Within r²SCAN, Pb segregated at the Σ7 (321)[-111] symmetric tilt grain boundary in fcc Au (solute at its minimum-energy site, area per solute 0.95 nm²) is found to have a r_min(Pb–Au) measured from the solute of 2.88 Å, a net Bader charge of the Pb solute of 0.78 e and a Voronoi volume V_V of solute Pb of 21.2 Å^3.